| Compound | Space group | System | Functional | Formation energy [eV atom⁻¹] |
|---|---|---|---|---|
| Ga5Si | P2/m | - | r2SCAN meta-GGA | 0.04 |
| Ni6Co2YLaB2 | P6/mmm | - | r2SCAN meta-GGA | -0.33 |
| SiOS | I212121 | - | r2SCAN+rVV10 | -1.79 |
| AgLiTe | I-4c2 | non-spin-polarized | r2SCAN+rVV10 | -0.60 |
| CuSi2P3 | Imm2 | non-spin-polarized | r2SCAN meta-GGA | -0.27 |
| AgZr2Si | I4/mcm | - | r2SCAN meta-GGA | -0.39 |
| Al3O5H | C2/c | - | r2SCAN meta-GGA | -2.91 |
| NiP2Se7 | P-3m1 | - | r2SCAN+rVV10 | 0.05 |
| Ga3LaO6 | Pna21 | - | r2SCAN meta-GGA | -2.49 |
| Zn3SiAs4 | Pmna | - | r2SCAN+rVV10 | -0.16 |
| AlNiGe2 | I4/mmm | - | r2SCAN meta-GGA | -0.19 |
| Nb4K2O11 | P1 | - | DFT (PBEsol) | -2.63 |